DFT results

Crystal, Case, Theory, Remark, Result
defect of charge +2 consisting of holes self-trapped as a peroxide in non-crystalline Ga2O3, "average for sites at the top of the valence band, Fermi energy at the bottom of the conduction band, relative to the film without the defect", HSE06, "a learned potential made the glass; not checked against measurements, and a related check on crystals missed", formation energy (charge +2) 4.85 eV
the gas-phase protolysis SiH(CH3)3 + N2H4 → Si(CH3)3(NHNH2) + H2, -, transition-state theory with Eckart tunneling on r2SCAN-D4//ωB97X-D3(BJ), the same calculation in ωB97M-V missed its lab check on rates, "log10 of the rate constant in cm³ molecule⁻¹ s⁻¹ (100 °C, high-pressure limit) -35.2; log10 of the rate constant in cm³ molecule⁻¹ s⁻¹ (200 °C, high-pressure limit) -30.8; log10 of the rate constant in cm³ molecule⁻¹ s⁻¹ (300 °C, high-pressure limit) -27.8; log10 of the rate constant in cm³ molecule⁻¹ s⁻¹ (400 °C, high-pressure limit) -25.8"
Zn impurity at the hcp Ru (10-13)[1-210] symmetric tilt GB, "replacing Ru, 4.5 solute atoms per nm²", PBEsol + Landauer transport, the same calculation in r2SCAN missed its lab check on pure metals' clean boundaries; may not be converged, specific resistance added to the clean boundary's 0.243 fΩ m²; specific resistance 0.563 fΩ m²; mean electron reflection probability 49.6 %; Landauer conductance per area 0.8820 ×10¹⁵ S/m²
bare TiSi2 (C54) (001), "reaction [C6H5N]H* + Hf(NMe2)4 → [C6H5N]Hf(NMe2)3* + HNMe2 (Hf(NMe2)4 = tetrakis(dimethylamido)hafnium) at a full inhibitor layer of aniline (bound by aniline → C6H6N* + H*; 4.5 per nm²), less one molecule per cell,, 1.57 nm² surface unit cell, gas-phase pressure of 10 Pa", transition-state theory on r2SCAN+rVV10, not checked against measurements; other bonds change too; the slab has a lower form; with estimated vibrations, log10 of the reaction probability per collision (250 °C) -18.3
"bare Si(100), with buckled dimers (p(2×2))", "O atom (bonded to H and C) of intact adsorbed EtCOOH, coverage 0.85 per nm²", HSE06 ΔSCF on r2SCAN+rVV10 geometries, not checked against measurements, core-level O 1s binding-energy shift (relative to O bonded to H and C in gaseous EtCOOH) -2.89 eV
vapor-phase elimination of atomic F from RuF5 to give RuF4, -, CCSD(T)//ωB97X-D3(BJ), not checked against measurements; some of this molecule's thresholds have a large triples correction, bond dissociation energy at 0 K 2.47 eV
a free-standing (-111) film of 6 cation layers cut from monoclinic (P21/c) HfO2, "bare, doped with 2 Al for Hf and 1 O vacancy per 44 Å² cell, dopants in the second cation layer", one-shot HSE06 on r2SCAN+rVV10 orbitals and geometries, not checked against measurements, solution energy (taking up corundum and giving off monoclinic HfO2) 1.162 eV per Al
underdense amorphous InGaZnO4 of density 5.24 g/cm³, "O atom (of a hydroxyl; neighbours Ga at 1.85 Å (which has 4 O), In at 2.15 Å (3 O); H at 0.998 Å; 1.0 Å from the defect) at interstitial H (charge -1; as a hydroxyl; nearest metals Ga at 2.5 Å, Zn at 2.5 Å, In at 2.7 Å, Zn at 3.0 Å and In at 3.1 Å)", r2SCAN, "such values missed their lab check; a learned potential made the glass; it may ionize in a larger cell; metals trap two of the electrons, and in HSE06 such forms are almost never as stable as charge +1; includes a lasting rearrangement of the glass", quadrupole coupling C_Q of ¹⁷O 6.89 MHz; field-gradient asymmetry η 0.55
an extra Al atom in amorphous TiO2, "charge +3, mean over cells", r2SCAN, not checked against measurements; a learned potential made the glass, barrier to migrate 10 Å from its lowest site 2.20 eV
gaseous CFCl2Br, name: bromodichlorofluoromethane, binary-encounter-Bethe (BEB) theory on Hartree-Fock orbitals with an ωB97M-V threshold, not checked against measurements, total electron-impact ionization cross section at 12 eV 0.123 Å²; total electron-impact ionization cross section at 15 eV 1.28 Å²; total electron-impact ionization cross section at 20 eV 3.83 Å²; total electron-impact ionization cross section at 30 eV 7.60 Å²; total electron-impact ionization cross section at 50 eV 10.9 Å²; total electron-impact ionization cross section at 70 eV 11.7 Å²
monoclinic (P21/c) HfO2, "clamped to the polar phase's (111) plane at +3% biaxial strain, in its own lowest orientation", PBEsol, not checked against measurements, energy relative to the polar Pca21 film -59.5 meV per formula unit
(111)-oriented bixbyite In2O3 with a bare surface, "O atom (in C2H3O2; bonded to C, and to In of the surface; one of 2 alike) of reacted acetic acid (split into C2H3O2 (on In) and H (on O)), surface coverage 0.56 nm⁻²", r2SCAN+rVV10, other products may be lower, bond length O-C 1.28 Å; bond length O-In (to the surface) 2.45 Å; height above the adsorbate-free surface's top heavy atom 0.5 Å